DFT results

r²SCAN gives a Ga atom (neighbours O at 1.84, 1.86, 2.01 and 2.13 Å; H at 1.65 Å; nearest metal Zn at 3.00 Å; 1.65 Å from the defect) at an O vacancy holding two H (charge +2; as one H on metal and a hydroxyl; the missing O was bonded to 2 In, 1 Ga and 1 Zn; nearest metals Ga at 1.7 Å, Zn at 2.2 Å, In at 2.3 Å, In at 2.3 Å and In at 3.7 Å) in amorphous InGaZnO4 (cooled at 270 K/ps) (remark: such values missed their lab check; a learned potential made the glass) a ⁷¹Ga quadrupole coupling constant (C_Q) of -19.6 MHz and a η$_Q$ of 0.59.